First-principles data

formula; symmetry; case; experiment; theory; remark; result
Ir1 Pd2 Sn4; R3̄m; (112̄0) slab, 10.5 Å film; -; HSE06; doubtful: it includes the strain energy of another functional's geometry; surface formation energy 1.06 J/m^2
La1 Ni3 Zn2; P6/mmm; neutral zinc antisite on the lanthanum site, 36-atom cell; -; r2SCAN; -; density of states within about 0.4 eV of the Fermi energy 0.488 states/eV per atom
Cd3Zn2Se2Te3; R3m; (11-20) surface, 8.7 Å film; -; HISS; -; calculated electronic band gap 2.55 eV
As3 Fe2 Ge7 P5 Si1; P1; -; -; PBEsol; -; CBM effective mass 0.31 m0
Ba1 F1 O4 Ru1; C2/m; osmium at the ruthenium position, 1 in 4; -; PBEsol; -; "total magnetization of the cell 4 Bohr magnetons; maximum site-projected spin moment 0.470 Bohr magnetons"
As1 Bi1 La4 Se2; P2/m; -; -; r2SCAN; -; "unit-cell edge length a 7.641 Å; lattice parameter b 4.438 Å; lattice constant c 7.739 Å; conventional-cell β 109.5 °"
NiSb2; Pa-3; -; NiSb2 (ε, Pnnm): formation enthalpy = -74.1 kJ/mol; HSE06; doubtful: it includes the strain energy of another functional's geometry; formation energy per atom -0.23 eV per atom
As1 Ga1 In2 P2; Cm; -; -; PBEsol; -; incompressibility 68 GPa
Pt5 S4 Se5 Te1; P3m1; aluminum at the platinum position (site 3 of 5), 1 in 15; -; r2SCAN+D3(BJ); -; energy of substitution -1.22 eV
Bi8O8TeS3; C2/m; -; -; PBEsol; -; formation energy per atom -1.02 eV per atom
Ba1 Mg1 O2; P3₁21; neutral vacant oxygen site, 36-atom cell; -; r2SCAN; -; "mean radial displacement of the defect's first coordination shell (positive outward) -0.043 Å; maximum displacement of a host atom from its unrelaxed position 0.171 Å"
Mg6STeSe4; C2/m; -; -; HSE06; -; incompressibility 65 GPa
Ga2 Pt7 Sn1; I4/mmm; (100) slab, 8.1 Å film; -; mBEEF; doubtful: it includes the strain energy of another functional's geometry; surface formation energy 1.65 J/m^2
Bi1 Mg5 Rh6; Cmmm; (010) slab, 6.6 Å film; -; HSE06; doubtful: it includes the strain energy of another functional's geometry; surface formation energy 1.76 J/m^2
Br4 Mg1 Pb1; P2/m; free-standing 2D crystal, 2 layers; -; r2SCAN+rVV10; -; E_vac − E_CBM 3.49 eV
Li1 O2 Rb1 Zn1; I4̄m2; (100) slab, 7.0 Å film; -; r2SCAN+D3(BJ); -; E_vac − E_CBM 2.16 eV